Simulation summary

[LDA] ZB Al₀.₇₅Sc₀.₂₅N with O at 6.25% of the anion sites and charge-balancing vacancies at 2.08% of the cation sites, zero stress, one Al₃₅Sc₁₂N₄₅O₃ special quasirandom structure (SQS) (remark: not checked against measurements): lattice constant a = 4.456 Å